Computed values

Within PBEsol on rescaled r2SCAN geometries, a single He atom inserted into amorphous Ta36Si14N50 (in one cell, at the most stable site, with nearby atoms N 2.28, N 2.34, N 2.46, Ta 2.74, Ta 3.01, Ta 3.28, Ta 3.39 Å away, without zero-point energy) (remark: not checked against measurements; a learned potential made the glass) is found to have an E_sol per atom at the most stable site, He gas reference of 0.62 eV.